According to PET-OMat-S (machine-learned potential), NbSiC2 (P3m1) has a formation energy of 0.06 eV/atom. According to DFT (r2SCAN), Zr3SiO8 (P-43m) (+1.2% uniaxial strain parallel to [110]) has an energy relative to the unstrained cell of 1.228 meV/atom and a uniaxial stress, positive in tension of 3.122 GPa.